At the HSE06 + spin-orbit coupling level, hole carriers in Hf7ZrO16 (I-4m2, tetragonal) shows an absolute Seebeck coefficient S(T = 300 K) at doping level N = 1e+18 cm⁻³ of 750 μV/K, an absolute Seebeck coefficient S(T = 300 K) at doping level N = 1e+19 cm⁻³ of 552 μV/K, an absolute Seebeck coefficient S(T = 300 K) at doping level N = 1e+20 cm⁻³ of 358 μV/K and an absolute Seebeck coefficient S(T = 300 K) at doping level N = 1e+21 cm⁻³ of 184 μV/K.
According to HSE06 + spin-orbit coupling, electron carriers in CuGeAsS (R3m, rhombohedral) has an absolute Seebeck coefficient S(T = 300 K) at doping level N = 1e+18 cm⁻³ of -218 μV/K, an absolute Seebeck coefficient S(T = 300 K) at doping level N = 1e+19 cm⁻³ of -115 μV/K and an absolute Seebeck coefficient S(T = 300 K) at doping level N = 1e+20 cm⁻³ of -85 μV/K.
According to r2SCAN + spin-orbit coupling, hole carriers in Ca5P8 (C2/m, monoclinic) has an absolute Seebeck coefficient S(T = 300 K) at doping level N = 1e+18 cm⁻³ of 538 μV/K, an absolute Seebeck coefficient S(T = 300 K) at doping level N = 1e+19 cm⁻³ of 342 μV/K, an absolute Seebeck coefficient S(T = 300 K) at doping level N = 1e+20 cm⁻³ of 161 μV/K and an absolute Seebeck coefficient S(T = 300 K) at doping level N = 1e+21 cm⁻³ of 48 μV/K.
According to HSE06 + spin-orbit coupling, electron carriers in BaAg2SiTe3S (Cm, monoclinic) has an absolute Seebeck coefficient S(T = 300 K) at doping level N = 1e+18 cm⁻³ of -394 μV/K, an absolute Seebeck coefficient S(T = 300 K) at doping level N = 1e+19 cm⁻³ of -206 μV/K, an absolute Seebeck coefficient S(T = 300 K) at doping level N = 1e+20 cm⁻³ of -77 μV/K and an absolute Seebeck coefficient S(T = 300 K) at doping level N = 1e+21 cm⁻³ of -26 μV/K.
At the HSE06 + spin-orbit coupling level, electron carriers in NaLiY2F8 (Cmcm, orthorhombic) shows an absolute Seebeck coefficient S(T = 300 K) at doping level N = 1e+18 cm⁻³ of -433 μV/K, an absolute Seebeck coefficient S(T = 300 K) at doping level N = 1e+19 cm⁻³ of -240 μV/K and an absolute Seebeck coefficient S(T = 300 K) at doping level N = 1e+20 cm⁻³ of -84 μV/K.
According to r2SCAN + spin-orbit coupling, electron carriers in HgCd4S5 (R3m, rhombohedral) has an absolute Seebeck coefficient S(T = 300 K) at doping level N = 1e+18 cm⁻³ of -233 μV/K, an absolute Seebeck coefficient S(T = 300 K) at doping level N = 1e+19 cm⁻³ of -83 μV/K and an absolute Seebeck coefficient S(T = 300 K) at doping level N = 1e+20 cm⁻³ of -23 μV/K.
At the HSE06 + spin-orbit coupling level, electron carriers in NaCl-type rubidium bromide shows an absolute Seebeck coefficient S(T = 300 K) at doping level N = 1e+18 cm⁻³ of -367 μV/K, an absolute Seebeck coefficient S(T = 300 K) at doping level N = 1e+19 cm⁻³ of -180 μV/K and an absolute Seebeck coefficient S(T = 300 K) at doping level N = 1e+20 cm⁻³ of -53 μV/K.
According to HSE06 + spin-orbit coupling, electron carriers in beta-tellurium dioxide has an absolute Seebeck coefficient S(T = 300 K) at doping level N = 1e+18 cm⁻³ of -527 μV/K, an absolute Seebeck coefficient S(T = 300 K) at doping level N = 1e+19 cm⁻³ of -332 μV/K, an absolute Seebeck coefficient S(T = 300 K) at doping level N = 1e+20 cm⁻³ of -161 μV/K and an absolute Seebeck coefficient S(T = 300 K) at doping level N = 1e+21 cm⁻³ of -49 μV/K.
At the HSE06 + spin-orbit coupling level, electron carriers in lead metavanadate (PbV2O6) (C2/m, monoclinic) (remark: The electrons are so heavy that they may hop rather than move in bands, which the calculation assumes) shows an absolute Seebeck coefficient S(T = 300 K) at doping level N = 1e+18 cm⁻³ of -773 μV/K, an absolute Seebeck coefficient S(T = 300 K) at doping level N = 1e+19 cm⁻³ of -575 μV/K, an absolute Seebeck coefficient S(T = 300 K) at doping level N = 1e+20 cm⁻³ of -377 μV/K and an absolute Seebeck coefficient S(T = 300 K) at doping level N = 1e+21 cm⁻³ of -186 μV/K.
At the HSE06 + spin-orbit coupling level, electrons in SrCa2Te3 (Immm) shows an absolute Seebeck coefficient S(T = 300 K) at doping level N = 1e+18 cm⁻³ of -477 μV/K, an absolute Seebeck coefficient S(T = 300 K) at doping level N = 1e+19 cm⁻³ of -282 μV/K, an absolute Seebeck coefficient S(T = 300 K) at doping level N = 1e+20 cm⁻³ of -111 μV/K and an absolute Seebeck coefficient S(T = 300 K) at doping level N = 1e+21 cm⁻³ of -28 μV/K.
At the HSE06 + spin-orbit coupling level, electron carriers in LaAgZnAs2 (P3m1, trigonal) shows an absolute Seebeck coefficient S(T = 300 K) at doping level N = 1e+18 cm⁻³ of -504 μV/K, an absolute Seebeck coefficient S(T = 300 K) at doping level N = 1e+19 cm⁻³ of -308 μV/K, an absolute Seebeck coefficient S(T = 300 K) at doping level N = 1e+20 cm⁻³ of -135 μV/K and an absolute Seebeck coefficient S(T = 300 K) at doping level N = 1e+21 cm⁻³ of -61 μV/K.
According to r2SCAN + spin-orbit coupling, hole carriers in rubidium germanium chloride (RbGeCl3) (P21/m, monoclinic) has an absolute Seebeck coefficient S(T = 300 K) at doping level N = 1e+18 cm⁻³ of 701 μV/K, an absolute Seebeck coefficient S(T = 300 K) at doping level N = 1e+19 cm⁻³ of 503 μV/K, an absolute Seebeck coefficient S(T = 300 K) at doping level N = 1e+20 cm⁻³ of 306 μV/K and an absolute Seebeck coefficient S(T = 300 K) at doping level N = 1e+21 cm⁻³ of 119 μV/K.
At the r2SCAN + spin-orbit coupling level, electron carriers in HZO (HfZrO4) (P-4m2, tetragonal) shows an absolute Seebeck coefficient S(T = 300 K) at doping level N = 1e+18 cm⁻³ of -506 μV/K, an absolute Seebeck coefficient S(T = 300 K) at doping level N = 1e+19 cm⁻³ of -311 μV/K, an absolute Seebeck coefficient S(T = 300 K) at doping level N = 1e+20 cm⁻³ of -138 μV/K and an absolute Seebeck coefficient S(T = 300 K) at doping level N = 1e+21 cm⁻³ of -83 μV/K.
At the r2SCAN + spin-orbit coupling level, hole carriers in C2H6BaN8O4 (C2/c, monoclinic) (remark: The holes are so heavy that they may hop rather than move in bands, which the calculation assumes) shows an absolute Seebeck coefficient S(T = 300 K) at doping level N = 1e+18 cm⁻³ of 712 μV/K, an absolute Seebeck coefficient S(T = 300 K) at doping level N = 1e+19 cm⁻³ of 513 μV/K, an absolute Seebeck coefficient S(T = 300 K) at doping level N = 1e+20 cm⁻³ of 316 μV/K and an absolute Seebeck coefficient S(T = 300 K) at doping level N = 1e+21 cm⁻³ of 130 μV/K.
At the r2SCAN + spin-orbit coupling level, electrons in Cu2Ga2TeSe3 (C2) (remark: The undoped crystal's own electrons and holes change the coefficient by 10 μV/K or more up to 10¹⁸ per cm³ at 900 K, and the second set's often at heavier doping and lower temperature too. Those values hang on the gap, and on giving electrons and holes the same relaxation time. r2SCAN usually makes a gap too narrow. HSE06 gives these bands a gap of 1.22 eV) shows an absolute Seebeck coefficient S(T = 300 K) at doping level N = 1e+18 cm⁻³ of -180 μV/K and an absolute Seebeck coefficient S(T = 300 K) at doping level N = 1e+19 cm⁻³ of -60 μV/K.
According to r2SCAN + spin-orbit coupling, hole carriers in Cu3NbSe2S2 (Cmm2, orthorhombic) has an absolute Seebeck coefficient S(T = 300 K) at doping level N = 1e+18 cm⁻³ of 540 μV/K, an absolute Seebeck coefficient S(T = 300 K) at doping level N = 1e+19 cm⁻³ of 348 μV/K, an absolute Seebeck coefficient S(T = 300 K) at doping level N = 1e+20 cm⁻³ of 186 μV/K and an absolute Seebeck coefficient S(T = 300 K) at doping level N = 1e+21 cm⁻³ of 71 μV/K.
At the r2SCAN + spin-orbit coupling level, hole carriers in Sr3Ga2P4 (C2/c, monoclinic) shows an absolute Seebeck coefficient S(T = 300 K) at doping level N = 1e+18 cm⁻³ of 403 μV/K, an absolute Seebeck coefficient S(T = 300 K) at doping level N = 1e+19 cm⁻³ of 214 μV/K, an absolute Seebeck coefficient S(T = 300 K) at doping level N = 1e+20 cm⁻³ of 75 μV/K and an absolute Seebeck coefficient S(T = 300 K) at doping level N = 1e+21 cm⁻³ of 28 μV/K.
At the r2SCAN + spin-orbit coupling level, electron carriers in Ba3Sr4O7 (Immm, orthorhombic) shows an absolute Seebeck coefficient S(T = 300 K) at doping level N = 1e+18 cm⁻³ of -520 μV/K, an absolute Seebeck coefficient S(T = 300 K) at doping level N = 1e+19 cm⁻³ of -323 μV/K, an absolute Seebeck coefficient S(T = 300 K) at doping level N = 1e+20 cm⁻³ of -136 μV/K and an absolute Seebeck coefficient S(T = 300 K) at doping level N = 1e+21 cm⁻³ of -37 μV/K.
At the r2SCAN + spin-orbit coupling level, holes in MgZnTe2 (Pmn21) shows an absolute Seebeck coefficient S(T = 300 K) at doping level N = 1e+18 cm⁻³ of 487 μV/K, an absolute Seebeck coefficient S(T = 300 K) at doping level N = 1e+19 cm⁻³ of 296 μV/K, an absolute Seebeck coefficient S(T = 300 K) at doping level N = 1e+20 cm⁻³ of 134 μV/K and an absolute Seebeck coefficient S(T = 300 K) at doping level N = 1e+21 cm⁻³ of 35 μV/K.
According to r2SCAN + spin-orbit coupling, electron carriers in Cd2SnGeAs4 (I-4, tetragonal) (remark: The undoped crystal's own electrons and holes change the coefficient by 10 μV/K or more up to 10¹⁸ per cm³ at 600 K and up to 10¹⁸ at 900 K, and the second set's often at heavier doping and lower temperature too. Those values hang on the gap, and on giving electrons and holes the same relaxation time. r2SCAN usually makes a gap too narrow. HSE06 gives these bands a gap of 0.39 eV) has an absolute Seebeck coefficient S(T = 300 K) at doping level N = 1e+18 cm⁻³ of -66 μV/K and an absolute Seebeck coefficient S(T = 300 K) at doping level N = 1e+19 cm⁻³ of -34 μV/K.
According to HSE06 + spin-orbit coupling, electron carriers in tin diiodide (SnI2) (C2/m, monoclinic) has an absolute Seebeck coefficient S(T = 300 K) at doping level N = 1e+18 cm⁻³ of -391 μV/K, an absolute Seebeck coefficient S(T = 300 K) at doping level N = 1e+19 cm⁻³ of -204 μV/K, an absolute Seebeck coefficient S(T = 300 K) at doping level N = 1e+20 cm⁻³ of -90 μV/K and an absolute Seebeck coefficient S(T = 300 K) at doping level N = 1e+21 cm⁻³ of -31 μV/K.
At the r2SCAN + spin-orbit coupling level, electron carriers in PbZr3O7 (P21/m, monoclinic) shows an absolute Seebeck coefficient S(T = 300 K) at doping level N = 1e+18 cm⁻³ of -535 μV/K, an absolute Seebeck coefficient S(T = 300 K) at doping level N = 1e+19 cm⁻³ of -339 μV/K, an absolute Seebeck coefficient S(T = 300 K) at doping level N = 1e+20 cm⁻³ of -158 μV/K and an absolute Seebeck coefficient S(T = 300 K) at doping level N = 1e+21 cm⁻³ of -32 μV/K.
According to r2SCAN + spin-orbit coupling, holes in Ba2P7Cl (P21/m) has an absolute Seebeck coefficient S(T = 300 K) at doping level N = 1e+18 cm⁻³ of 546 μV/K, an absolute Seebeck coefficient S(T = 300 K) at doping level N = 1e+19 cm⁻³ of 349 μV/K, an absolute Seebeck coefficient S(T = 300 K) at doping level N = 1e+20 cm⁻³ of 166 μV/K and an absolute Seebeck coefficient S(T = 300 K) at doping level N = 1e+21 cm⁻³ of 45 μV/K.
According to HSE06 + spin-orbit coupling, electrons in Zn2Si2As3P (C2) has an absolute Seebeck coefficient S(T = 300 K) at doping level N = 1e+18 cm⁻³ of -467 μV/K, an absolute Seebeck coefficient S(T = 300 K) at doping level N = 1e+19 cm⁻³ of -277 μV/K, an absolute Seebeck coefficient S(T = 300 K) at doping level N = 1e+20 cm⁻³ of -119 μV/K and an absolute Seebeck coefficient S(T = 300 K) at doping level N = 1e+21 cm⁻³ of -36 μV/K.